Calculated properties

Ba4N3F (space group Pm-3m) | r2SCAN | density of states within about 0.2 eV of the Fermi energy: 1.358 states/eV per atom